We ran r2SCAN meta-GGA on the (100) surface of KCuO2 in Cmcm (ending in KCuO2 over KCuO2) and found that its outward displacement of the outermost K atoms relative to the slab centre is -0.02 Å, its outward displacement of the outermost Cu atoms relative to the slab centre is -0.15 Å and its outward displacement of the outermost O atoms relative to the slab centre is -0.18 Å. We ran r2SCAN meta-GGA on a disordered solid solution of Ru0.5Ag0.5 in No. 194 and found that its cell volume per atom is 15 A^3/atom. When S on O's site in bixbyite In2O3 in Ia-3 is calculated with r2SCAN meta-GGA (remark: the host may rearrange around S_O(+6); S_O(+6) may not be converged), the metastable (6+/5+) transition level above the valence band is 0.45 eV. We ran HSE06 hybrid DFT on the (101) surface plane of Mg2CdZnS4 in No. 121 (half a layer of S termination above Cd, from the bulk band edges) and found that its electron affinity (EA) is 3.0 eV. We ran r2SCAN meta-GGA on the (001) surface plane of Nb5Ga in No. 65 (3 Nb termination above Nb2Ga and, on the other side, Nb2Ga termination above 3 Nb) and found that its average surface energy is 2.42 J/m² and its half the trace of the mean surface stress tensor (tensile positive) is 2.8 N/m. When the (10-10) surface of RbMg(CO3)F in P-62m (ending in O over Rb, from the bulk band edges) is calculated with r2SCAN meta-GGA, the electron affinity (EA) is 0.9 eV. We ran r²SCAN with HSE06 band edges on a germanium vacancy in Ag2MgGeO4 in No. 82 (remark: further charges may be stable) and found that its (2+/+) double donor level above the valence band is 0.27 eV and its (2+/+) double donor level below the conduction band is 1.71 eV. We ran HSE06 hybrid DFT on a silicon–vacancy defect pair (Si_{Ga}–V_{Ga}) in InGaZnO4 in No. 10 (long-range-ordered alloy) (remark: the host may rearrange around Si_Ga–v_Ga(+1); Si_Ga–v_Ga can rearrange into a lower defect; the host may rearrange around v_Ga(0); v_Ga can rearrange into a lower defect) and found that its E_bind (positive if bound) for Si_{Ga} (q = +1) + V_{Ga} (q = 0) ⇌ (Si_{Ga}-V_{Ga}) (q = +1) is 0.74 eV. When Al on Zr's site next to Al on Zr's site in HfZrO4 in Pc (an ordered alloy) is calculated with HSE06 hybrid DFT (remark: shallow levels aren't counted), the lowest charge at which the defect is stable is -2 e. We ran r2SCAN meta-GGA on the (101) surface of SrPd2Sb2 in P4/nmm (ending in half a plane of Sr over half a plane of Sr and PdSb) and found that its direction-averaged surface stress (tensile positive) is 0.9 N/m. We ran r2SCAN meta-GGA on the (100) surface plane of defect chalcopyrite ZnGa2S4 in No. 82 (half a layer of S termination above ZnGa2) and found that its outward displacement of the outermost S atoms relative to the slab centre is 0.10 Å. When a zinc vacancy in zincospiroffite (Zn2Te3O8) is calculated with r²SCAN with HSE06 band edges (remark: further charges may be stable), the number of unpaired electrons in the +2 charge state is 0.00, the number of unpaired electrons in the 0 charge state is 0.00, the number of unpaired electrons in the -1 charge state is 1 and the number of unpaired electrons in the -2 charge state is 0.00. We ran r2SCAN meta-GGA on the (001) surface plane of SrAu2Al3 in No. 12 (Al termination above Al and Au and, on the other side, Sr termination above Au) and found that its average surface energy is 1.08 J/m² and its half the trace of the mean surface stress tensor (tensile positive) is 0.3 N/m. When a substitutional zirconium impurity at the yttrium site in Y2(CN2)3 in No. 12 is calculated with r²SCAN with HSE06 band edges (remark: further charges may be stable), the (+/0) donor level above the valence band is 2.59 eV and the donor ionization energy (+/0) is 0.98 eV. We ran r2SCAN meta-GGA on the (100) surface plane of Ba2TaO5 in No. 62 (BaO2 termination above O, Ta and Ba) and found that its outward displacement of the outermost O atoms relative to the slab centre is -0.22 Å and its outward displacement of the outermost Ba atoms relative to the slab centre is -0.19 Å. We ran HSE06 hybrid DFT on the scandium self-interstitial in SrSc2O4 in No. 62 and found that its (3+/2+) triple donor level above the valence band is 3.80 eV and its (3+/2+) triple donor level below the conduction band is 1.36 eV. When a self-trapped electron in TlTaS3 in Pnma is calculated with r2SCAN meta-GGA (remark: no self-trapped carrier was found), the energy gain of the trapped state over the delocalized state is 0.00 eV. When the (010) surface plane of Na2MgCl4 in No. 55 (Cl termination above Na, from the bulk band edges) is calculated with r2SCAN meta-GGA, the IP is 7.2 eV. When a substitutional phosphorus impurity at the silicon site in BaSiN2 in No. 64 (growth conditions most conducive to defect formation) is calculated with r²SCAN with HSE06 band edges, the formation energy at the VBM for charge state +1 is -1.65 eV and the formation energy at the VBM for charge state -1 is 4.93 eV. We ran r²SCAN with HSE06 band edges on an oxygen vacancy in La4Bi2O9 in No. 1 (crystallographic site 1a located at 0.17, 0.6, 0.58) and found that its E_ZPL (hole capture, initial charge +1) is 2.55 eV, its Franck–Condon relaxation energy on hole trapping by the +1 charge state is 0.69 eV, its mean phonon energy Eph for capture of a hole by the +1 charge state is 50 meV, its Huang–Rhys factor S (lower bound, hole capture, q = +1) is 13.9, its classical barrier for nonradiative hole capture in charge state +1 is 1.24 eV and its peak emission energy Eem for hole capture at charge +1 (if radiative) is 1.85 eV. We ran r²SCAN with HSE06 band edges on Zn vacancy in BeZnSn2As4 in I-4 (remark: further charges may be stable) and found that its zero-phonon line for electron capture in charge state 0 is 0.79 eV and its relaxation energy for electron capture in charge state 0 is 1.00 eV. We ran r2SCAN meta-GGA on a dilute Ag solute in W5Si3 in I4/mcm (remark: it replaces W) and found that its E_sol at the solubility limit is 1.99 eV and its misfit volume ΔV is 2.8 Å³ per solute atom. We ran r2SCAN meta-GGA on the (023) surface of SrGa2S4 in Cccm (ending in half a plane of Ga2S2 over S) and found that its filled surface-state position with respect to the VB maximum is 0.78 eV and its direction-averaged surface stress (tensile positive) is 0.4 N/m. When O on Se's site in Nb2Se9 in P-1 (site 2i at 0.46 0.3 0.64) is calculated with r²SCAN+rVV10 with HSE06 band edges, the number of unpaired electrons in the +1 charge state is 1, the number of unpaired electrons in the 0 charge state is 0.00, the number of unpaired electrons in the -1 charge state is 1 and the number of unpaired electrons in the -2 charge state is 0.00.